tetragonal NbRu₅Al₄ (P4/mmm), at 6 gigapascals | r2SCAN | volume change -2.482 %
SnGeSSe (Pmmn) | PBEsol | frequency of the lowest Γ-point optical mode (negative values denote imaginary frequencies) -102.6 cm-1
monoclinic Sn₄HfZr₃S₁₂ (Pm) | PBEsol | atomic volume 23.0 A^3/atom
monoclinic Ta₅S₈ (C2/m), at 6 gigapascals | LDA | density of states N(E) averaged over approximately EF ± 0.4 eV 0.347 states/eV per atom
monoclinic Co₂Rh₃Pt₂ (C2/m) | vdW-DF2 | density of states N(E) averaged over approximately EF ± 0.2 eV 1.311 states/eV per atom | spin polarization P close to the Fermi level -13.14 % | largest atomic spin magnetic moment 1.877 μ_B
hexagonal TlGaSeTe (P6̄m2) | PBEsol+D3 (remark: doubtful: it includes the strain energy of another functional's geometry) | formation energy -0.22 eV per atom
trigonal MgHg₂SSe₂ (P3m1) | MS-PBEl | atomic volume 22.1 A^3/atom
Sc5RhNi4 (P4/mmm) | r2SCAN | calculated band gap Eg 0.00 eV
TaWMo2Co12 (P-6m2) | PBEsol+DMFT | largest screened d-shell local moment in the paramagnetic phase 0.251 μ_B | maximum equal-time d-shell moment 1.772 μ_B | quasi-particle mass in units of the bare band mass 1.540
tetragonal FeRhCo₂ (P4/mmm) | PBEsol | frequency of the lowest Γ-point optical mode (negative values denote imaginary frequencies) 159.5 cm-1
monoclinic PtCu₆Al₇ (P2/m) | MS-B86bl | density of states N(E) averaged over approximately EF ± 0.4 eV 0.258 states/eV per atom
monoclinic C₁₄H₁₀N₂ (P2₁/c), at 2 gigapascals | r2SCAN+D3(BJ) | frequency of the lowest Γ-point optical mode (negative values denote imaginary frequencies) 68.72 cm-1
orthorhombic RhSbTe (Pmn2₁) | PBEsol | reflectivity R(λ = 589 nm) 52.75 % | real refractive index (589 nm) 4.860 | imaginary part of the refractive index at 589 nm 2.608 | real refractive index (193 nm) 1.493 | imaginary part of the refractive index at 193 nm 2.107
monoclinic Y₂Os₂CGe₂ (C2/m) | BEEF-vdW | formation energy -0.57 eV per atom
rhombohedral Si₅CSn₄ (R3m), (112̄0)-plane biaxial strain: +1% | r2SCAN | calculated band gap Eg 0.00 eV
orthorhombic MnIr₂ (Cmcm) | SevenNet-0 (machine-learned potential) (remark: not the ground state) | formation energy -0.13 eV per atom